Task: estimate the r2SCAN + T-matrix and Boltzmann transport result for a Ni substitutional on C in 3C-silicon carbide in F-43m (defect charge +2, off-center Ni resembling an interstitial next to a vacancy, scattering by free carriers excluded, 1e20 defects per cm³) (remark: this method missed its lab check on dopants that give free carriers; the defect's scattering is probably a little low).
Answer: average defect scattering rate of 2 THz phonons from the force-constant difference alone 0.58 ns⁻¹, average defect scattering rate of 3 THz phonons from the force-constant difference alone 4.7 ns⁻¹, average defect scattering rate of 4 THz phonons from the force-constant difference alone 42 ns⁻¹, average defect scattering rate of 6 THz phonons from the force-constant difference alone 87 ns⁻¹, average defect scattering rate of 8 THz phonons from the force-constant difference alone 160 ns⁻¹ and average defect scattering rate of 12 THz phonons from the force-constant difference alone 130 ns⁻¹

Q: What does HSE06 (partly with r2SCAN force constants) + T-matrix and Boltzmann transport give for a Mo interstitial defect in zinc-blende gallium arsenide in F-43m (uncharged defects, concentration 1×10^20 cm^-3) (remark: the same calculation in r2SCAN missed its lab check; from a small supercell, whose images affect the defect strongly)?
A: The average defect scattering rate of 0.5 THz phonons from the force-constant difference alone is 0.026 ns⁻¹, the average defect scattering rate of 1 THz phonons from the force-constant difference alone is 0.59 ns⁻¹, the average defect scattering rate of 1.5 THz phonons from the force-constant difference alone is 8.9 ns⁻¹, the average defect scattering rate of 2 THz phonons from the force-constant difference alone is 110 ns⁻¹, the average defect scattering rate of 3 THz phonons from the force-constant difference alone is 100 ns⁻¹ and the average defect scattering rate of 4 THz phonons from the force-constant difference alone is 52 ns⁻¹.